A substitutional P impurity at the Se site (PSe) (3-fold site) in monoclinic GeSb₂SeTe₃ (Pm) (1 in 4) was studied in DFT-LDA (remark: doubtful: it includes the strain energy of another functional's geometry), where its substitution energy E_sub equals 0.9 eV. Within r²SCAN+rVV10, a substitutional Te impurity at the Si site (TeSi) (site 4 of 5) in trigonal SiC (P3m1) (1 in 20) is found to have a substitution energy E_sub of 7.6 eV. A substitutional Ge impurity at the In site (GeIn) in tetragonal InBi (P4/nmm) (1 in 16) was studied in PET-OMat-S (machine-learned potential) (remark: doubtful: it relaxed to a cell whose proportions differ from the given one's by over 8%), where its substitution energy E_sub equals 0.5 eV. Within DFT-LDA, a substitutional Al impurity at the Ga site (AlGa) (site 1 of 3) in rhombohedral Ga₇Te₁₀ (R32) (1 in 14) (remark: doubtful: it includes the strain energy of another functional's geometry) is found to have a substitution energy E_sub of -0.1 eV. A substitutional Al impurity at the Sn site (AlSn) (next to 3 Ge and 1 Sn) in monoclinic ordered Sn₀.₃₇₅Ge₀.₃₇₅Si₀.₂₅ (Pm) (1 in 12) was studied in r²SCAN+SOC (remark: doubtful: it includes the strain energy of another functional's geometry), where its substitution energy E_sub equals 0.0 eV. An Al atom occupying a Bi lattice site (next to 3 S) in sulphotsumoite (Bi<sub>3</sub>Te<sub>2</sub>S) (1 out of 18) was studied in PET-OMAD-S (machine-learned potential) (remark: doubtful: it includes the strain energy of another functional's geometry), where its substitution energy E_sub equals -0.6 eV. Within SevenNet-l3i5 (machine-learned potential), a substitutional Ag impurity at the Cu site (AgCu) in tetragonal Ca₂AuCu (P4/mmm) (1 in 8) is found to have a substitution energy E_sub of -0.5 eV. Within MACE-MPA-0 (machine-learned potential), a substitutional potassium impurity at the rubidium site in Rb2Ag2ZrSe2Te2 (C2, No. 5) (1 in every 8 substituted) is found to have a substitution energy E_sub of 0.1 eV. A substitutional Pd impurity at the Cu site (PdCu) in orthorhombic Pt₅Cu₂Ga (Pbam) (1 in 8) was studied in r²SCAN+rVV10+SOC (remark: doubtful: it includes the strain energy of another functional's geometry), where its substitution energy E_sub equals 0.3 eV. A substitutional Pd impurity at the Au site (PdAu) (site 2 of 4) in tetragonal Au₉AgIn₂ (P4/mmm) (1 in 18) was studied in DFT (r2SCAN) (remark: doubtful), where its substitution energy E_sub equals -0.8 eV. A substitutional Nb impurity at the Ti site (NbTi) in monoclinic TiAl₃ (C2/m) (1 in 9) was studied in DFT (r2SCAN), where its substitution energy E_sub equals 0.1 eV. Within DFT (PBEsol), a substitutional Y impurity at the La site (YLa) in trigonal Mg₃La₃PdAu₂ (P31m) (1 in 9) is found to have a substitution energy E_sub of -0.1 eV. A substitutional La impurity at the Ba site (La_Ba) (10-fold site) in monoclinic Ba₂V₃O₉ (P2₁) (1 in 4) was studied in AM05 (remark: doubtful: it includes the strain energy of another functional's geometry), where its substitution energy E_sub equals -1.1 eV. Within SevenNet-0 (machine-learned potential), a substitutional Mg impurity at the Al site (MgAl) (site 3 of 3) in monoclinic ordered In₀.₁₂₅Ga₀.₅Al₀.₃₇₅N (Cm) (1 in 9) is found to have a substitution energy E_sub of 2.0 eV. Within r²SCAN+SOC, a substitutional Cd impurity at the Ag site (CdAg) in tetragonal AgGa₂Se₄ (P4̄2m) (1 in 4) (remark: doubtful: it includes the strain energy of another functional's geometry) is found to have a substitution energy E_sub of -1.4 eV. Within hybrid DFT (HSE06), a substitutional Zr impurity at the Nb site (ZrNb) (site 1 of 2) in orthorhombic NbIr (Pmma) (1 in 12) is found to have a substitution energy E_sub of -0.2 eV. Within DFT (r2SCAN), a substitutional S impurity at the O site (SO) (site 2 of 3) in monoclinic KInGe₂O₆ (C2/c) (1 in 24) is found to have a substitution energy E_sub of 3.2 eV. Al substituting for Ga in Pt4Zn3Ga (C2/m) (1 in 4) was studied in r²SCAN+D3(BJ), where its substitution energy E_sub equals -0.9 eV. A substitutional Pt impurity at the Al site (PtAl) in B2 IrAl (1 in 16) was studied in MACE-MPA-0 (machine-learned potential), where its substitution energy E_sub equals 2.9 eV. A substitutional Sn impurity at the Pb site (SnPb) in trigonal Ti₆Pb₂O (P3̄m1) (1 in 6) was studied in r²SCAN+SOC, where its substitution energy E_sub equals -0.8 eV. Within PET-OMat-S (machine-learned potential), a substitutional Sc impurity at the Cu site (ScCu) in cubic Cu₃N (Pm3̄m) (1 in 24) is found to have a substitution energy E_sub of -1.0 eV. A substitutional Au impurity at the Co site (AuCo) in tetragonal FeCoHfSi₂ (I4̄m2) (1 in 5) was studied in PET-OMat-S (machine-learned potential), where its substitution energy E_sub equals 1.7 eV. Substitutional W (WCo) in face-centered cubic Co (1 in 27) was studied in DFT (PBEsol), where its substitution energy E_sub equals 0.5 eV. A substitutional Mo impurity at the Ta site (Mo_Ta) in trigonal TaVN (P3m1) (1 in 9) was studied in PET-OMat-S (machine-learned potential), where its substitution energy E_sub equals 0.8 eV.